formula & symmetry & functional & result \\
\hline
Zr3Ni2AuAl3 & P-62m & DFT (r2SCAN) & Ni–Al nearest-neighbor distance 2.51 Å; Au–Al nearest-neighbor distance 2.62 Å; Zr–Ni nearest-neighbor distance 2.80 Å \\
NaCuZrCl$_6$ & P$\bar{3}$1c & r2SCAN+rVV10 & Zr–Cl nearest-neighbor distance 2.48 Å; Cu–Cl nearest-neighbor distance 2.51 Å; Na–Cl nearest-neighbor distance 2.76 Å \\
Sc$_3$O & R$\bar{3}$c & DFT (r2SCAN) & Sc–O nearest-neighbor distance 2.25 Å \\
KLi2CeI6 & R3 & r2SCAN+U & Li–I nearest-neighbor distance 2.96 Å; Ce–I nearest-neighbor distance 3.16 Å; K–I nearest-neighbor distance 3.41 Å \\
Li$_4$GaRuO$_6$ & C2 & DFT (r2SCAN) & Ru–O nearest-neighbor distance 1.95 Å; Ga–O nearest-neighbor distance 1.98 Å; Li–O nearest-neighbor distance 2.04 Å \\
SrCa2Ni2 & C2/c & DFT (r2SCAN) & Ni–Ni nearest-neighbor distance 2.32 Å; Ca–Ni nearest-neighbor distance 2.81 Å; Sr–Ni nearest-neighbor distance 3.21 Å \\
LiBiIn$_2$Cl$_6$ & P2$_1$/c & r2SCAN+rVV10 & Li–Cl nearest-neighbor distance 2.55 Å; Bi–Cl nearest-neighbor distance 2.71 Å; In–Cl nearest-neighbor distance 3.15 Å \\
La$_2$Br$_2$Cl$_3$ & C2/m & r2SCAN+rVV10 & La–Cl nearest-neighbor distance 2.92 Å; La–Br nearest-neighbor distance 3.06 Å \\
Sc12In3Ga & P4/mmm & DFT (r2SCAN) & Sc–Ga nearest-neighbor distance 3.11 Å; Sc–Sc nearest-neighbor distance 3.11 Å; Sc–In nearest-neighbor distance 3.18 Å \\
Cr3CoN & Cmcm & DFT (r2SCAN) & Cr–N nearest-neighbor distance 1.99 Å; Cr–Co nearest-neighbor distance 2.47 Å \\
Dy2Sb5 & P21/m & r2SCAN+rVV10 & Sb–Sb nearest-neighbor distance 2.83 Å; Dy–Sb nearest-neighbor distance 3.09 Å \\
Ca$_2$ScIn$_3$ & Cmmm & DFT (r2SCAN) & Sc–In nearest-neighbor distance 3.10 Å; Ca–In nearest-neighbor distance 3.16 Å \\